{"formula": "bare molybdenum (110) substrate", "case": "band of the C-H stretch of CH3 bonded to three Mo (the highest in wavenumber of 3 such; one mode per cell) at the reacting site after the step InMe3 → InMe2* + Me*, slab model with a cell area of 1.1 nm²", "xc": "rev-vdW-DF2", "remark": "such values missed their lab check in r2SCAN+rVV10; the product may have lower forms", "harmonic wavenumber [cm-1]": 2791}
{"formula": "monoclinic HfO2", "sg": "P21/c", "case": "Si on Hf's site next to interstitial H, net spin 1 μB at charge 0 and 0 μB at charge -1", "xc": "DD-r2SCAN", "remark": "one charge is never the lowest (negative U); one vibration describes it poorly; such values missed their lab check", "Huang Rhys factor (charge 0, from the geometry of charge -1)": 18, "effective phonon energy (charge 0, along the 0/-1 configuration coordinate) [meV]": 140, "Huang Rhys factor (charge -1, from the geometry of charge 0)": 48, "effective phonon energy (charge -1, along the 0/-1 configuration coordinate) [meV]": 59, "emission width at 0 K (electron capture at charge 0) [eV]": 0.59}
{"formula": "dissociation of adsorbed RuOF4 into adsorbed RuOF3 and F on O-precovered Ru(0001) (9.8 O atoms per nm²)", "case": "periodic surface cell of 1.02 square nanometres", "xc": "harmonic transition-state theory on RPBE//rev-vdW-DF2", "remark": "the barrier may be too high, as the path starts above the reactants' lowest state; the layer rearranges into a higher form than its reference, and a lower one may exist; the path may rise further; only an estimate, as no saddle converged; may be too fast, as any rise to the separated fragments isn't counted", "log10 of the reaction probability per collision from the gas (300 °C, if the layer doesn't block it)": -11.7}
{"formula": "bare Cu(111) slab", "case": "surface Cu atom (bonded to 9 Cu, and to C of the adsorbate; 0.1 Å above the adsorbate-free surface's top heavy atom; one of 5 alike) beside the adsorbed product of the step ZnEt* → Zn* + Et* (earlier: ZnEt2 dissociates at its bond to Et), coverage 1.14 × 10¹⁴ cm⁻²", "xc": "r2SCAN+rVV10", "remark": "the product may have lower forms", "shortest bond length Cu-Cu [Å]": 2.44, "longest bond length Cu-Cu [Å]": 2.57, "bond length Cu-C (to the adsorbate) [Å]": 2.22}
{"formula": "surface-hydroxylated α-Al2O3(0001) with bridge-bonded OH at an areal density of 15.3 nm⁻²", "case": "band of the O-H stretch of hydrogen-bonded OH bonded to two Al (the lower in wavenumber of 2 such; one mode per cell) at the reacting site after the step O-SiMe3* + ZnEt2 → O-ZnEt* + SiMe3Et (earlier: SiMe3(NMe2) binds at O-H and loses NMe2 as HNMe2), slab model with a cell area of 1.4 nm²", "xc": "rev-vdW-DF2", "remark": "such values missed their lab check in r2SCAN+rVV10; the product may have lower forms", "harmonic wavenumber [cm-1]": 3332}
{"formula": "c-indium(III) oxide", "case": "Ga_In–Si_In center, charge +1, on the In site with 6 O at 2.13 to 2.23 Å, atom: O with 1 Si at 1.69 Å and 3 In at 2.37 to 2.50 Å, 1.7 Å from the defect", "xc": "r2SCAN ΔSCF", "remark": "such values missed their lab check", "core-level O 1s binding-energy shift (relative to the perfect crystal) [eV]": 0.82, "initial-state part of the O 1s shift (relative to the perfect crystal) [eV]": 0.48, "final-state (screening) part of the O 1s shift (relative to the perfect crystal) [eV]": 0.34}
{"formula": "reaction Ni(tmeda)* → Ni(CH3N(CH2)CH2CH2N(CH3)CH3)* + H* on Al-terminated NiAl(100)", "case": "tmeda: tetramethylethylenediamine", "xc": "optB88-vdW//rev-vdW-DF2", "remark": "this method puts whole depositions too far uphill", "reaction energy (each species adsorbed separately) [eV]": -0.80}
{"formula": "near-interface V_Ge for HfO2/SiO2 on Si0.75Ge0.25(001) with the in-plane lattice constant of Si", "case": "3.1 Å into the Si0.75Ge0.25 from interface 4, the lower (001) face of Si0.75Ge0.25 against SiO2, at a site bonded to 2 Ge + 2 Si, Fermi level at the VBM of Si0.75Ge0.25, against Ge", "xc": "r²SCAN", "remark": "one site in one model; not converged with the cell's size; not checked against measurements", "formation energy (charge +1) [eV]": 3.01, "formation energy (charge 0) [eV]": 2.90, "formation energy (charge -1) [eV]": 3.08, "formation energy (charge -2) [eV]": 3.51}
{"formula": "wurtzite GaN", "sg": "P63mc", "case": "Mg on Ga's site next to Mn on Ga's site, charge -1, Cs symmetry, local vibrational mode: the 3rd highest of 4, in a phonon gap", "xc": "r²SCAN", "share of the mode's kinetic energy (on the defect's Mg)": 0.37, "share of the mode's kinetic energy (on a nearby Ga)": 0.08, "share of the mode's kinetic energy (on an N 2.05 Å from the defect's Mg)": 0.02, "angle of the motion from the c axis (for the defect's Mg) [degrees]": 34}
{"formula": "gallium arsenide", "case": "Si_Ga–H_i center, charge +1, spin 1/2, about C3v symmetry, nucleus: Si with 1 H at 1.54 Å and 3 As at 2.36 Å, part of the defect, 3.4 Å from the atom with the most spin", "xc": "HSE06", "remark": "this charge is never the stable one", "net spin on the atom (in its Voronoi cell) [electrons]": 0.132, "net s spin on the atom (in its PAW sphere) [electrons]": 0.027, "net p spin on the atom (in its PAW sphere) [electrons]": 0.082, "net d spin on the atom (in its PAW sphere) [electrons]": 0.001}
{"formula": "the aqueous cleavage of the Ge-Si bond of Ge(SiH3)(OH)2-SiH3 (a cluster model of SiGe) by water", "case": "4 further explicit waters, in pure water, associative path", "xc": "r2SCAN-D4/SMD//B3LYP-D4", "remark": "this method missed its lab check; the change with temperature is unreliable; ωB97M-V's barriers for Ge and SiGe are far above those from measured etch rates", "log10 of the Eyring rate per bond in s⁻¹ (80 °C, in pure water)": -9.5, "log10 of the Eyring rate per bond in s⁻¹ (160 °C, in pure water)": -7.2}
{"formula": "the reaction Ru(cyclo[C(CH2CH2)CHCHCHCH])* → Ru* + cyclo[C(CH2CH2)CHCHCHCH]* on Al/Ru-terminated RuAl(110)", "xc": "harmonic transition-state theory on RPBE//rev-vdW-DF2", "remark": "the saddle has no imaginary mode on a rigid slab; a much lower path may exist; DFT didn't follow the whole path", "log10 of the forward rate constant in s⁻¹ (200 °C)": -4.3, "log10 of the forward rate constant in s⁻¹ (300 °C)": -1.2, "log10 of the forward rate constant in s⁻¹ (400 °C)": 1.0, "log10 of the backward rate constant in s⁻¹ (300 °C, per site at unit coverages)": 7.3}
{"formula": "amorphous In-Zn-O with In:Zn = 5:1", "case": "O atom (bonded to 4 In; 3.00 Å from the defect) at interstitial H (charge -1; as H on metal; nearest metals In at 1.9 Å, In at 1.9 Å, In at 3.1 Å, In at 3.3 Å and Zn at 3.4 Å)", "xc": "LAK on r2SCAN geometries", "remark": "such values missed their lab check; a learned potential made the glass; usually not the lowest form at this charge", "quadrupole coupling C_Q of ¹⁷O [MHz]": 1.85}
{"formula": "YAG (Y3Al5O12)", "sg": "Ia-3d", "case": "vanadium (V, which isn't a vacancy) on Y's site, with the pure elements as reservoirs", "xc": "HSE06", "remark": "a hybrid suits this metal reservoir poorly; not checked against measurements", "formation energy with Fermi level in mid gap [eV]": 3.73, "most stable charge with Fermi level in mid gap [e]": 0.00, "formation energy with Fermi level at valence band top (charge +2) [eV]": 1.16, "formation energy with Fermi level at valence band top (charge +1) [eV]": 1.91, "formation energy with Fermi level at valence band top (charge 0) [eV]": 3.73, "formation energy with Fermi level at valence band top (charge -1) [eV]": 8.15}
{"formula": "wurtzite AlN", "sg": "P63mc", "case": "Ti on Al's site next to Zr on Al's site, charge -1, spin 1/2, about Cs symmetry, nucleus: Al with 4 N at 1.85 to 1.91 Å, 4.08 Å from the atom with the most spin, mean of 2 alike", "xc": "HSE06", "remark": "the ground state is unsure; the isotropic part lacks core polarization", "principal ²⁷Al hyperfine value (smallest in size) [MHz]": -6.99, "principal ²⁷Al hyperfine value (middle in size) [MHz]": -10.7, "principal ²⁷Al hyperfine value (largest in size) [MHz]": -11.9}
{"formula": "Si–Si bond oxidation by H2O2 in the presence of HF in water (SiH(OH)2-SiH3 cluster model of Si)", "case": "stepwise oxidation by 1 molar preassociated etchant with 3 added explicit waters", "xc": "r2SCAN-D4/SMD//B3LYP-D4", "remark": "this method missed its lab check; in ωB97M-V/SMD it lies below a neighboring minimum, so is no barrier from that side", "Gibbs energy of the first transition state relative to the separated reactants (Si-O forms and H transfer, 25 °C) [kJ/mol]": 44.9}